Computed values

| crystal | case | theory | remark | result |
|---|---|---|---|---|
| bare W(110) | surface W atom (bonded to 10 W, and to 2 O of the adsorbate; 0.1 Å above the adsorbate-free surface's top heavy atom) beside reacted RuO4 (split into Ru (on W) and 4 × O (on W)), coverage 0.88 per nm² | PBEsol ΔSCF on r²SCAN+rVV10 geometries | its lab check passed, but had no case like this; other products may be lower | W 4f7/2 BE (vs. EF, one-point calibration to experiment) 31.60 eV; W 4f7/2 chemical shift referenced to the substrate's own W 4f7/2 line 0.21 eV |
| amorphous HfO2 between W(110) electrodes | W atom (bonded to 14 W at 2.71 to 3.20 Å; 4.4 Å into the electrode from the electrode's outer plane) in a stack | LAK ΔSCF on r²SCAN geometries | atoms' shifts narrowly missed their lab check; one small model of the interface; the stack has a lower, rebuilt form | W 4f7/2 BE (vs. EF, calibrated to one measured line) 31.14 eV; relative W 4f binding energy (mean line inside the electrode set to zero) -0.02 eV |
| clean RuAl(110) | W atom (bonded to 6 F, and to Ru of the surface) of intact adsorbed WF6, adsorbate coverage of 1.00 per nm² | r²SCAN ΔSCF on r²SCAN+rVV10 geometries | its lab check passed, but had no case like this; partly dissociated, with a bond stretched by over 18%; its calibration, in a metal, may not carry over; at best metastable, as a reacted form is lower; less sure for a transition metal in a compound | W 4f7/2 BE (vs. EF, one-point calibration to experiment) 34.01 eV |
| orthorhombic Hf0.5Zr0.5O2 film between (001)-oriented tungsten electrodes | W atom (bonded to 13 W at 2.59 to 3.26 Å; 1.4 Å into the electrode from the electrode's outer plane that the polarization points towards) in a stack | LAK ΔSCF on r²SCAN geometries | atoms' shifts narrowly missed their lab check; one small model of the interface | W 4f7/2 BE (vs. EF, calibrated to one measured line) 30.94 eV; relative W 4f binding energy (mean line inside the electrode set to zero) -0.07 eV |
| W(110)/a-Al2O3/W(110) (+6.2 O/nm²) | W atom (bonded to 3 O at 2.04 to 2.14 Å and 5 W at 2.65 to 3.12 Å; in the electrode's outer plane) in a stack | LAK ΔSCF on r²SCAN geometries | atoms' shifts narrowly missed their lab check; one small model of the interface; the stack has a lower, rebuilt form | W 4f7/2 BE (vs. EF, calibrated to one measured line) 31.78 eV; relative W 4f binding energy (mean line inside the electrode set to zero) 0.58 eV |